| Formula | Space group | Case | Functional | Remark | Result |
|---|---|---|---|---|---|
| oxygen vacancy occupied by one hydrogen atom in amorphous InGaZnO₄ (quench rate 3 K/ps) | - | defect charge 0, H bridging Ga and In at 1.61 and 2.02 Å respectively, H to nearest O 2.40 Å | r²SCAN | a learned potential made the glass | net Bader charge of H -0.46 e |
| copper (Cu) | Fm-3m, No. 225 | (111) cleavage through a layer of interstitial H, H in the uncleaved crystal, H areal density 6.03 nm⁻², i.e. 1 per 3 primitive 2D cells, uncharged cell, interlayer spacing 2.06 Å at the cut | r²SCAN | - | H Bader charge -0.27 e; minimum H-Cu distance 1.829 Å; sheet-normal dilatation 0.10 Å |
| O vacancy occupied by a single H atom in amorphous In-Ga-Zn-O (In:Ga:Zn = 2:1:1) | - | H bound to a pair of In atoms at distances of 1.78 and 2.12 Å, q = 0, no O closer to H than the one at 2.61 Å | r²SCAN | a learned potential made the glass | net Bader charge of H -0.44 e |